Calculated properties

reaction Cu(hfac)(vtms)* → Cu(CF3C(O)CC(CF3)O)(vtms)* + H* on Al-terminated θ-CuAl2(001) precovered with 13.7 H per nm², 1.83 nm² cell, hfac: hexafluoroacetylacetonate, vtms: vinyltrimethylsilane, SiC5H12 | optB88-vdW//rev-vdW-DF2 (remark: the same calculation in rev-vdW-DF2 missed its lab check on clean surfaces' barriers; the surface itself rearranges; the layer rearranges into a higher form than its reference, and a lower one may exist; it may split as it lands; the barrier may be far too high, as the path may not begin at the reactant's lowest pose; may include a further rebuilding of the surface) | reaction barrier measured from the adsorbed reactant 3.17 eV
H abstraction from H2O* to give OH* and H* on Ru(10-15) bearing 1.8 PhEt per nm², 1.69 nm² cell, PhEt: ethylbenzene | RPBE//rev-vdW-DF2 | reaction barrier measured from the adsorbed reactant 0.55 eV | reverse Ea relative to isolated adsorbed products 1.25 eV
reaction HCOOH* → HCOO* + H* on Ir(111) precovered with 1.9 hfac per nm², 1.61 nm² cell, hfac: hexafluoroacetylacetonate | RPBE//rev-vdW-DF2 (remark: the reactant is unbound in this method, so this means little) | reaction barrier measured from the adsorbed reactant 0.54 eV
reaction RhCp(CO)2* → Rh(cyclo[CCHCHCHCH])(CO)2* + H* on Rh(111) precovered with 7.6 CO per nm², simulation cell of 1.57 nm² in the surface plane | rev-vdW-DF2 (remark: this method missed its lab check on clean surfaces' barriers) | reaction barrier measured from the adsorbed reactant 1.25 eV | Ea,app (from the gas-phase reactant) -1.55 eV | change in transition-state energy from the clean surface, with both energies relative to the gas 1.09 eV